Crystal  Symmetry  Case  Theory  Remark  (+/−) CTL above the VBM [eV]  (+/−) CTL below the CBM [eV]
C10H16N2O7  P1  H-site vacancy (V_H), site 1a at 0.67 0.71 0.48  r2SCAN+rVV10 with HSE06 band edges  further charges may be stable  1.44  2.70